Simulation summary

| Crystal | Symmetry | System | Method | Remark | Result |
|---|---|---|---|---|---|
| a single Al adatom on Si(111), with one Cl on each top Si atom | - | - | r2SCAN+rVV10 | may depend on the cell and k-mesh | nearest-neighbor Cl distance at the saddle point of the minimum-barrier hop 2.51 angstrom; height above the topmost atom of the clean surface at the saddle point of the lowest-barrier hop 1.53 angstrom; absolute value of the Hirshfeld-projected spin moment on the adatom, easiest-hop TS 0.00 Bohr magnetons |
| hydroxylated wurtzite ZnO(0001) (5.6 bridging OH/nm²) | - | RuO4 adsorbed, lateral cell area: 1.08 nm² | r2SCAN+rVV10 | includes a rearrangement of the surface; the polar slab has an unscreened field | difference in cell dipole moment, after minus before adsorption (positive if its positive end points outward) -1.02 e Å; zero-point correction to the adsorption energy, ΔE$_{ZPE}$ 0.06 eV; adsorption entropy ΔS$_{ads}$ at 250 °C and 1 bar, harmonic approximation -177 J/(mol K) |
| the aqueous equilibrium [Sn(OH)2(H2O)] ⇌ [Sn(OH)3]⁻ + H⁺ | - | - | ωB97M-V/C-PCM//B3LYP-D4 with no outer waters and a literature proton hydration energy | the same calculation in ωB97M-V/SMD missed its lab check | pK_a at 25 °C 7.3 |
| gas-phase ion-pair formation e⁻ + SiH(NMe2)2 → Si(NMe2)2⁺ + H⁻ + e⁻ | - | - | r2SCAN-D4//ωB97X-D3(BJ) | not checked against measurements | thermochemical threshold at 0 K 8.60 eV |
| non-crystalline Ga-Zn oxide of metal composition Ga:Zn = 5:1 | - | O atom (neighbours Ga at 1.86 Å (which has 4 O), Ga at 1.93 Å (4 O), Zn at 2.11 Å (4 O); 2.71 Å from the defect) at an O vacancy (charge +1; the missing O was bonded to 3 Ga; nearest metals Ga at 1.9 Å, Ga at 2.1 Å, Ga at 2.2 Å, Zn at 2.9 Å and Ga at 3.0 Å) | HSE06 on r2SCAN geometries | not checked against measurements; a learned potential made the glass; it may ionize in a larger cell; this form is never the stable one in HSE06 | isotropic hyperfine interaction constant of the ¹⁷O nucleus -146 MHz; smallest-magnitude principal value of the ¹⁷O hyperfine tensor -137 MHz; oxygen-17 principal hyperfine parameter A of intermediate magnitude -137 MHz; largest-magnitude ¹⁷O A-tensor principal component -164 MHz |
| the gas-phase dissociative electron attachment e⁻ + MoO2ClI → MoO2Cl⁻ + I | - | - | PBE0-D3(BJ)//ωB97X-D3(BJ) | not checked against measurements; a ground state's spin is unsure | thermochemical threshold at 0 K 0.43 eV |
| the gas-phase ligand exchange SiH2Cl2 + Al(C2H5)3 → SiHCl2CH2CH3 + AlH(C2H5)2 | - | - | transition-state theory with Eckart tunneling on ωB97M-V//ωB97X-D3(BJ) | not checked against measurements | log10 k at 100 °C (high-pressure limit, k in cm³ molecule⁻¹ s⁻¹) -24.6; log10 k at 200 °C (high-pressure limit, k in cm³ molecule⁻¹ s⁻¹) -22.8; log10 k at 300 °C (high-pressure limit, k in cm³ molecule⁻¹ s⁻¹) -21.5; log10 k at 400 °C (high-pressure limit, k in cm³ molecule⁻¹ s⁻¹) -20.6 |
| one Ta atom on a free-standing 1H-WS$_{2}$ sheet missing one complete WS_6 trigonal prism | - | - | HSE06+rVV10 on r2SCAN+rVV10 geometries | the same calculation in r2SCAN+rVV10 missed its lab check; includes a lasting relaxation of the sheet; the empty opening is metastable | binding energy at the global-minimum site with respect to the free atom, positive if bound 9.76 eV; energy of the transition state for crossing the sheet, with the free atom as zero -9.37 eV; energy of the most strongly bound site measured from the adatom state on the pristine sheet -7.59 eV; energy of the penetration transition state referenced to the adatom on the pristine sheet -7.21 eV |
| non-crystalline Si$_{3}$N$_{4}$ with 4.3 surface NH$_{2}$ and 4.3 surface NH per square nanometer | - | reaction [C6H4N3]* + Mo(CO)6 → [C6H4N3]Mo(CO)5* + CO at a full inhibitor layer of benzotriazole (bound by benzotriazole + NH2* → C6H4N3* + NH3; 3.4 per nm²), less one molecule per cell,, lateral cell area: 1.16 nm² | ωB97M-V//r2SCAN+rVV10 | not checked against measurements; its edge-sharing tetrahedra may be unusually reactive; one patch of a glass that a learned potential made; the separated products may be too high; the slab has a lower form | ΔE, separated reactants → separated products 0.33 eV |
| the reaction Al(CH3CH(CH2)CH3)(Cp)* → Al(Cp)* + CH3CH(CH2)CH3* on Al-terminated RuAl(100) | - | - | harmonic transition-state theory on RPBE//rev-vdW-DF2 | the saddle has no imaginary mode on a rigid slab | log10 of the forward rate coefficient in s⁻¹ at 200 °C 8.0; log10 of the forward rate coefficient in s⁻¹ at 300 °C 9.0; log10 of the forward rate coefficient in s⁻¹ at 400 °C 9.7; log10 of the reverse reaction rate per site in s⁻¹ at unit coverages and 300 °C 5.4 |
| Ru-doped Rh Σ5 (310)[001] symmetric tilt grain boundary (fcc) | - | most energetically favourable site, 1 impurity atom per 0.91 nm² | r²SCAN | - | distance between the ruthenium solute and its closest rhodium neighbor 2.61 angstrom; net atomic charge of the Ru solute (Bader) 0.27 e; Voronoi atomic volume of segregated Ru 13.5 Å3 |
| interstitial chlorine in amorphous indium gallium zinc oxide (In:Ga:Zn = 4:1:1) | - | charge -1, as a chloride ion, with Cl bonded to In at 2.61 Å, In at 2.65 Å, In at 2.91 Å, In at 2.92 Å | r²SCAN | a learned potential made the glass | highest local vibrational mode frequency of the defect (harmonic, frozen host) 268 cm-1; AIM charge q(Cl) of that atom -0.69 e |
| amorphous InGaZnO4 | - | O atom (neighbours Ga at 1.85 Å (which has 4 O), Ga at 1.86 Å (4 O), Zn at 2.00 Å (4 O); 2.83 Å from the defect) at an O vacancy (charge +2; the missing O was bonded to 1 In and 2 Ga; nearest metals In at 2.1 Å, Ga at 2.6 Å, Ga at 2.7 Å, Ga at 2.8 Å and Zn at 3.0 Å), 1 eV broadening, energy scale calibrated to ZnO's measured peak | r2SCAN with a full core hole | not checked against measurements; a learned potential made the glass; includes a lasting rearrangement of the glass | peak absorption cross section at the oxygen K edge (1st peak out of 3) 1.14 Mb; maximum cross-section σ$_{max}$ of O K-edge absorption peak 2 of 3 0.58 Mb; O K-edge XANES peak cross-section (peak 3 of 3) 0.38 Mb |
| clean (111) surface of copper in comparison with amorphous SiO$_{2}$ bearing 4.1 OH per square nanometer | - | initial uptake of HfCl4 after the inhibitor bis(dimethylamino)dimethylsilane (100 Pa; a full layer wherever it stays), precursor partial pressure 10 Pa | transition-state theory on r2SCAN+rVV10 (no better than guessing on published processes) | this method missed its lab check on sticking probabilities; first steps on ideal surfaces, not a film's selectivity; one patch of a glass that a learned potential made; the limits are for a further step that takes 1 s or no time; the slab has a lower form; this approach missed its lab check on selectivity; uptake on SiO2 is rough | lower bound on log10 of the ratio of uptake rates, Cu(111) to SiO$_{2}$, at 150 °C -3.0; lower bound on log10 of the ratio of uptake rates, Cu(111) to SiO$_{2}$, at 250 °C -5.3; lower bound on log10 of the ratio of uptake rates, Cu(111) to SiO$_{2}$, at 350 °C -6.5; upper bound for the uptake rate on Cu(111) relative to that on SiO$_{2}$, as log10, at 150 °C 0.0; upper bound for the uptake rate on Cu(111) relative to that on SiO$_{2}$, as log10, at 250 °C 0.2; upper bound for the uptake rate on Cu(111) relative to that on SiO$_{2}$, as log10, at 350 °C 0.7 |
| MFM capacitor at V = 0 (film: Pca21 ZrO$_{2}$ (001), both electrodes: Pt (111)) | - | thickness 8 cation planes, fcc-Pt strained in plane to the ferroelectric, atomically sharp interfaces, monodomain, polarization with respect to the cubic fluorite phase | r2SCAN+rVV10 | not checked against measurements | average out-of-plane polar displacement of cations relative to anions in the bulk 0.29 angstrom |
| clean α-Al$_{2}$O$_{3}$(0001) surface | - | etch step (*Br)2(*O)3AlBr → the surface without it + AlBr3(g) (AlBr3 leaving; once the site has reacted with 3 HBr), periodic slab with a lateral area of 1.37 nm² | r2SCAN+rVV10 | other bonds change too | zero-point correction to the reaction energy (to the separated products) 0.00 eV |
| bare Cu(111) | - | RuO4 adsorbed on a full inhibitor layer of 1-hexyne (bound by BuCCH → C6H9* + ½ H2; 6.1 per nm²), less one molecule per cell,, 1.48 nm² cell | transition-state theory on rev-vdW-DF2//r2SCAN+rVV10 | not checked against measurements; the inhibitors move aside, over an unknown barrier; with estimated vibrations | activation energy for molecular desorption from the Arrhenius equation at 250 °C 2.67 eV; 150 °C rate constant for desorption as the intact molecule, as log10(k/s⁻¹) -14.8; 250 °C rate constant for desorption as the intact molecule, as log10(k/s⁻¹) -8.7; 350 °C rate constant for desorption as the intact molecule, as log10(k/s⁻¹) -4.6 |
| amorphous multicomponent oxide with In, Ga and Zn cations in a mole ratio of 1:2:1 | - | Ga atom (bonded to 4 O; 3.19 Å from the defect) at interstitial H (charge -1; as H on metal; nearest metals Zn at 1.6 Å, Ga at 1.8 Å, In at 3.1 Å, Ga at 3.2 Å and Ga at 3.2 Å) | LAK on r2SCAN geometries | such values missed their lab check; a learned potential made the glass; usually not the lowest form at this charge | C_Q(⁷¹Ga) -9.5 MHz |
| gas-phase reaction GeCpCl3 → GeCpCl2 + Cl | - | - | a collision-limit estimate on r2SCAN-D4//PBE0-D3(BJ) | not checked against measurements | common logarithm of an upper bound on the high-pressure-limit rate constant in s⁻¹ at 200 °C -23.2; common logarithm of an upper bound on the high-pressure-limit rate constant in s⁻¹ at 300 °C -16.1; common logarithm of an upper bound on the high-pressure-limit rate constant in s⁻¹ at 400 °C -11.1 |
| sphalerite-type CdTe | - | H interstitial, charge -1, C2v symmetry, local vibrational mode: the 2nd highest of 3 | r²SCAN | - | harmonic vibrational wavenumber 889 cm-1; harmonic frequency calculated in the 64-atom host supercell with one k-point 876 cm-1; harmonic LVM frequency ω after D-for-H substitution at the defect 632 cm-1 |
| aqueous cleavage of the Si-N bond of Si(NH2)2(OH)-NHSiH3 (a cluster model of silicon nitride) by water (helped by acetic acid) | - | associative attack at 1 molar etchant, with 3 more water molecules included explicitly | LC-ωPBE-D3(BJ)/SMD//B3LYP-D4 | this method missed its lab check | ΔG$_{PC}$ relative to isolated reactants (T = 25 °C) -82.9 kJ mol⁻¹ |
| rutile SnO2 | P42/mnm | Mg migration by the interstitial mechanism, path: the lowest for long-range travel along one line, charge +2 | GGA-PBEsol | not checked against measurements | migration energy 0.30 eV; migration volume ΔV$_{m}$ = ∂E$_{m}$/∂P 2.0 Å3; strain derivative of the migration barrier for biaxial strain in the (001) plane (tensile positive) -31 meV/%; dE_m/dε (uniaxial stress ∥ [100], tensile ε > 0) -6 meV/% |
| pseudomorphic Ni on graphene | - | - | GGA-PBEsol | the same calculation in r2SCAN+rVV10 missed its lab check on wetting | per-atom energy of deposited monolayer 1 relative to the unstrained bulk metal (negative if the film wets the substrate) 1.50 eV; formation energy per atom of monolayer 2 relative to the unstrained bulk metal -0.03 eV; formation energy per atom of monolayer 3 relative to the unstrained bulk metal 0.02 eV; Δγ for the first monolayer, bulk-metal reference 4.58 J/m²; −E$_{ads}$ per atom for the first monolayer, relative to free atoms (positive = bound) 3.96 eV |
| ALD surface step MoO$_{2}$Cl$_{2}$* + Si* → MoO$_{2}$Cl* + SiCl* on Mo(110) with 16.9 nm⁻² of preadsorbed Si | - | simulation cell of 1.12 nm² in the surface plane | rev-vdW-DF2 | this method missed its lab check on clean surfaces' barriers; the surface itself rearranges | activation barrier for the back reaction starting from separately adsorbed products 1.66 eV |
| t-HfO$_{2}$ (101) slab in vacuum (P42/nmc, 5 cation layers) | - | Miller indices referred to a 3.6 × 3.6 × 5.2 Å cell, 5 H$_{2}$O adsorbed per 45 Å² surface cell on each side | PBEsol on r2SCAN+rVV10 geometries | not checked against measurements; it may have no barrier to the lower form; some molecules are loosely bound and turn easily; sensitive to the arrangement of H; only metastable | abs. face-to-face vacuum-level offset 0.00 eV |
| O-site vacancy in the amorphous phase of In$_{2}$O$_{3}$ | - | 180-atom supercell, sample 6 | HSE06 (relaxed in HSE06) + transition-state theory with r2SCAN prefactors | a learned potential made the glass; not checked against measurements; the highest saddle's energy is only estimated; corrected for the glass's own relaxation | log₁₀(D / cm² s⁻¹) in charge state +2 at 100 °C -15.7; log₁₀(D / cm² s⁻¹) in charge state +2 at 200 °C -12.6; log₁₀(D / cm² s⁻¹) in charge state +2 at 300 °C -10.7; log₁₀(D / cm² s⁻¹) in charge state +2 at 400 °C -9.3 |
| Si$_{0.5}$Ge$_{0.5}$(100)-2×1 capped with one H per dimer atom | - | etch step H2O2(g) → H2O (near the surface, with no covalent bond to it) + O (on the site's own Si and its neighbour Ge), with the surface's Si-Ge (the named bond) parted (the first reaction of H2O2 near the Si-Ge dimer bond of (*Ge)(*GeH)(*Si)SiH), initial Si site coordination: 1 H at 1.49 Å + 1 Si at 2.36 Å + 2 Ge at 2.40/2.45 Å, A$_{cell}$ = 1.22 nm² | HSE06-D3(BJ)//r2SCAN+rVV10 with a ωB97M-V cluster correction | not checked against measurements; one random arrangement of the alloy | E$_{ads}$ before reaction (negative = bound) -0.24 eV; reaction energy relative to the separated reactants -4.83 eV |
| Ta adatom on a free-standing 1H-MoS$_{2}$ monolayer with two neighbouring V_S2 column vacancies, top and bottom S missing in each | - | transition-state structure for through-plane migration across the sheet | r2SCAN+rVV10 | - | out-of-plane distance from the center plane of the sheet 1.02 angstrom; atoms-in-molecules (AIM) charge on Ta 1.24 e; Hirshfeld atomic spin moment, Ta 0.04 Bohr magnetons; M$_{tot}$ 1 Bohr magnetons; nearest-neighbor Ta–S distance 2.46 angstrom; nearest-neighbor Ta–Mo distance 2.47 angstrom |
| elementary step CF$_{2}$CO* + * → CF$_{2}$* + CO* on Ir(211) | - | - | harmonic transition-state theory on rev-vdW-DF2 | this method missed its lab check on barriers | log10 of the forward rate coefficient in s⁻¹ at 200 °C 13.0; log10 of the forward rate coefficient in s⁻¹ at 300 °C 13.1; log10 of the forward rate coefficient in s⁻¹ at 400 °C 13.1; log10 of the reverse reaction rate per site in s⁻¹ at unit coverages and 300 °C -3.9; base-10 logarithm of the reactive sticking coefficient at 300 °C 0.0 |
| cleavage of the CF$_{2}$Cl–H bond in gas-phase CHF$_{2}$Cl | - | - | r2SCAN-D4//ωB97X-D3(BJ) | not checked against measurements | bond cleavage energy at 0 K 4.05 eV |
| dissociative electron capture by gaseous PH$_{2}$(OH) to form the PH$_{2}$⁻ anion and neutral OH | - | - | r2SCAN-D4//ωB97X-D3(BJ) | not checked against measurements | thermochemical threshold at 0 K 2.45 eV |
| gas-phase reaction SiBr2Cl2 → SiBr2Cl + Cl | - | - | a collision-limit estimate on ωB97M-V//PBE0-D3(BJ) with Lindemann falloff | not checked against measurements | lg(k$_{upper}$ / s⁻¹) at 300 °C, 100 Pa of N$_{2}$ -24.1 |